1. intermediate of the gas-phase ligand exchange Ni(acac)2 + AlH3 → NiH(acac) + AlH2(acac), triplet, with both the old and the new bonds; acac: acetylacetonate: PW6B95-D3(BJ)//ωB97X-D3(BJ) (remark: not checked against measurements; a ground state's spin is unsure) ΔH_298 with respect to the isolated reactants -151.0 kJ/mol
2. reactant complex of the gas-phase protolysis Ni(tmeda)Cl2 + N2H4 → Ni(NH2NH)(tmeda)Cl + HCl, triplet; tmeda: tetramethylethylenediamine: ωB97M-V//ωB97X-D3(BJ) (ωB97X-V for some structures) (remark: not checked against measurements) ΔH_298 with respect to the isolated reactants -89.3 kJ/mol
3. AlF3···SiCl2 reactant complex on the gas-phase insertion pathway to Al(SiCl2F)F2, calculated as a singlet: PBE0-D3(BJ)//ωB97X-D3(BJ) (remark: not checked against measurements) ΔH_298 with respect to the isolated reactants -118.0 kJ/mol
4. reactant complex of the gas-phase oxidative addition Rh(Me-amd)(CO)2 + HCl → RhH(Me-amd)Cl(CO)2, singlet; Me-amd: N,N'-dimethylacetamidinate: ωB97M-V//ωB97X-D3(BJ) (remark: not checked against measurements) ΔH_298 with respect to the isolated reactants -27.0 kJ/mol
5. intermediate in the gas-phase ligand-exchange reaction B(CH3)3 + Zn(C2H5)2 → B(CH2CH3)(CH3)2 + Zn(C2H5)(CH3), singlet state, after bond formation but before bond cleavage: r²SCAN-D4//ωB97X-D3(BJ) (remark: not checked against measurements) ΔH_298 with respect to the isolated reactants -4.0 kJ/mol
6. pre-reaction complex of the gas-phase silylation CuI + Si2H6 → Cu(SiH3) + SiH3I, calculated as a singlet: ωB97M-V//ωB97X-D3(BJ) (remark: not checked against measurements) ΔH_298 with respect to the isolated reactants -89.2 kJ/mol
7. exit-channel complex of the gas-phase AlF3 + SiCl4 → AlClF2 + SiCl3F ligand exchange, calculated as a singlet: PW6B95-D3(BJ)//ωB97X-D3(BJ) (remark: not checked against measurements) ΔH_298 with respect to the isolated reactants -80.2 kJ/mol
8. product complex that precedes separation into Si(CH3)3(OCH2) and Si(OH)(OSiH3)3 in the vapor-phase Si(CH3)3(OCH3) + Si(O)(OSiH3)3 reaction, doublet; second reactant: a molecular model of a non-bridging oxygen, which is an Si-O radical; surface modeled: silica: PBE0-D3(BJ)//ωB97X-D3(BJ) (remark: not checked against measurements) ΔH_298 with respect to the isolated reactants -146.8 kJ/mol
9. the reactant complex of the gas-phase addition WOF4 + BH3 → WH(BH2O)F4, singlet: PBE0-D3(BJ)//ωB97X-D3(BJ) (ωB97X-V for some structures) (remark: not checked against measurements) ΔH_298 with respect to the isolated reactants -49.5 kJ/mol
10. an intermediate of the gas-phase ligand exchange MoCl5 + BH3 → MoHCl4 + BH2Cl, doublet, with both the old and the new bonds: PBE0-D3(BJ)//ωB97X-D3(BJ) (remark: not checked against measurements) ΔH_298 with respect to the isolated reactants -96.9 kJ/mol
11. reactant complex (RC) of the protolysis TiCl4(g) + N2H4(g) → Ti(NH2NH)Cl3(g) + HCl(g), calculated as a singlet: PW6B95-D3(BJ)//ωB97X-D3(BJ) (remark: not checked against measurements) ΔH_298 with respect to the isolated reactants -76.5 kJ/mol
12. the reactant complex of the gas-phase protolysis Zn(C2H5)2 + CH3CH(CH3)OH → Zn(CH3CH(CH3)O)(C2H5) + C2H6, singlet: ωB97M-V//ωB97X-D3(BJ) (remark: not checked against measurements) ΔH_298 with respect to the isolated reactants -32.8 kJ/mol